| compound | symmetry | case | theory | computed Eg (direct) [eV] |
|---|---|---|---|---|
| trigonal Al6 As3 P2 Sb1 (10-10) | P31m | d_slab = 18.1 Å | LAK | 2.080 |
| trigonal Br1 Cl1 Cu1 Li1 (11-20) | P3m1 | d_slab = 3.9 Å | hybrid DFT (HSE06) | 4.125 |
| tetragonal Br2 Na4 O1 (001) | I4/mmm | d_slab = 14.5 Å | HSE06@PBE | 3.770 |
| Al2 As3 Ga1 | - | slab model of the (010) surface, roughly 12 Å in thickness, a {110} face of the cubic parent, outermost arsenic substituted with antimony | MS2 | 1.238 |